Simulation summary

Calculations on trigonal C2 Nb3 Si2 V1 in P3m1 with SevenNet-0 (machine-learned potential) yield an E_form of -0.57 eV/atom. Calculations on ZrIrPtZn in I-4m2 with PBEsol yield an elastic Debye temperature θD of 307.7 K.